First-principles data

Mg2Ni3O6(OH)4 (space group P1), no spin by DFT-r2SCAN -> formation enthalpy -1.4 eV atom⁻¹
cubic Zn2CuMn (space group Fm-3m, no. 225) by DFT-r2SCAN -> formation enthalpy -0.1 eV atom⁻¹